| formula | system | functional | remark | mean energy change of the reaction on going from zero to this coverage [eV] |
|---|---|---|---|---|
| initially clean β-Si3N4(10-10) surface with 2 N replaced by 3 O at each of 1.5 sites per nm² | reaction 2 N(surface) + 3/2 O2(g) → 3 O(surface) + N2(g), 1.32 nm² cell | r2SCAN+rVV10 | not checked against measurements; a rebuilt layer, which a real surface needn't reach | -12.85 |